1. ZnSnSbAs [R3m]: r²SCAN+rVV10 rms displacement at 298 K (Zn, c) 0.130 Å, rms displacement at 298 K (Zn, perpendicular to c) 0.121 Å, rms displacement at 298 K (Sn, c) 0.116 Å, rms displacement at 298 K (Sn, perpendicular to c) 0.115 Å, rms displacement at 298 K (Sb, c) 0.104 Å, rms displacement at 298 K (Sb, perpendicular to c) 0.118 Å